Task: estimate the r²SCAN molecular dynamics result for the recoil ejection of SiBr from the surface of initially bare Si(100), with buckled dimers (p(2×2)), then modified (added HBr: 1.7 per nm²) (kick along the outward normal to the group SiBr as a whole, which has 3 Si-Si bonds to the surface and whose Si lies 2.08 Å below the highest atom, 1.18 nm² cell at 0 K, one trajectory after a recoil of 18.89 eV).
Answer: instantaneous restoring force experienced by the SiBr moiety at time 9.06 fs 3.36 eV/Å, instantaneous restoring force experienced by the SiBr moiety at time 18.48 fs 4.48 eV/Å, instantaneous restoring force experienced by the SiBr moiety at time 28.14 fs 3.77 eV/Å, instantaneous restoring force experienced by the SiBr moiety at time 38.13 fs 2.01 eV/Å, instantaneous restoring force experienced by the SiBr moiety at time 50.23 fs 1.77 eV/Å and instantaneous restoring force experienced by the SiBr moiety at time 61.07 fs 1.81 eV/Å